According to transition-state theory on r²SCAN+rVV10, Co(CO)3(NO) adsorbed on bare (0001) face of ruthenium (A = 1.01 nm², P = 10 Pa) has a log10 of the equilibrium fractional coverage by the intact molecule at 250 °C, ignoring reactions of 0.0.

According to transition-state theory on optB88-vdW//r²SCAN+rVV10, MoCl5 adsorbed on a full inhibitor layer of butylsilane (bound by SiH3(nBu) → SiC4H11* + ½ H2; 4.7 per nm²) on bare (110) face of tungsten (A = 1.48 nm², P = 10 Pa) (remark: not checked against measurements; the adsorbed precursor is ionized, so this holds only at about one per cell; with estimated vibrations) has a log10 of the equilibrium fractional coverage by the intact molecule at 400 °C, ignoring reactions of -3.7.

According to transition-state theory on optB88-vdW//r²SCAN+rVV10, H2 adsorbed on OH-terminated a-HfO2 (6.7 groups/nm²) following O–H* + Mo[N(CH3)2]4(g) → O–Mo[N(CH3)2]3* + HN(CH3)2(g) (A = 1.19 nm², P = 10 Pa) (remark: not checked against measurements; one patch of a glass that a learned potential made; the precursor's own reaction is doubtful) has a log10 of the equilibrium fractional coverage by the intact molecule at 250 °C, ignoring reactions of -8.0.

At the transition-state theory on optB88-vdW//r²SCAN+rVV10 level, tetrakis(ethylmethylamido)hafnium adsorbed on TiN(111), with a full layer of F in the places of the next N (0.93 nm² cell, gas at 10 Pa) (remark: not checked against measurements; crowded by its periodic images) shows a log10 of the equilibrium fractional coverage by the intact molecule at 250 °C, ignoring reactions of -3.9.